DFT results

Li2La2Ti3O10 in I4/mmm / r²SCAN+rVV10 / calculated bandgap: 2.5 eV; vs experiment: band gap = 3.64 eV (powder)